HfTcPtAl (space group F-43m) | HSE06 | calculated band gap: 0.50 eV